Calculations on H interstitial near Si3N4 on both polar faces of Al0.25Ga0.75N (1.2 Å into the Al0.25Ga0.75N from interface 1, the metal face, (0001), of Al0.25Ga0.75N against Si3N4, bonded to 1 N at charge +1, bonded to 2 Al + 1 Ga at charge -1) with r²SCAN (remark: one site in one model; a metastable level in HSE06; the H stays a proton, with its electrons on the stack's own atoms; its depth differs with its charge; the same calculation in HSE06 missed its lab check) yield a transition level above valence band of Al0.25Ga0.75N (0/-1) of 1.80 eV. With HSE, we obtain for a N3≡Ga• dangling bond near the Al2O3/Al0.25Ga0.75N(0001) interface (0.8 Å into the Al0.25Ga0.75N from interface 1, the Ga face, (0001), of Al0.25Ga0.75N against Al2O3) (remark: one site in one model; this method failed its lab check on Si and SiC) a transition level above valence band of Al0.25Ga0.75N (+1/0) of 3.00 eV, a transition level below conduction band of Al0.25Ga0.75N (+1/0) of 0.72 eV, a transition level above valence band of amorphous Al2O3 (+1/0) of 3.22 eV, a transition level below conduction band of amorphous Al2O3 (+1/0) of 2.22 eV, a transition level above valence band of Al0.25Ga0.75N (0/-1) of 3.42 eV and a transition level below conduction band of Al0.25Ga0.75N (0/-1) of 0.30 eV.